- free-standing wurtzite (P6_3mc) ZnO(11-20) slab with 10 cation layers, with 1 × (O added as a peroxide) on each face per 29 Å² cell: r2SCAN+rVV10 (remark: not checked against measurements) surface stress along the 5.20 Å cell edge (tensile positive) 1.08 N/m, surface stress perpendicular to the 5.20 Å cell edge (tensile positive) -0.24 N/m, magnitude of the surface shear stress along the 5.20 Å cell edge 0.00 N/m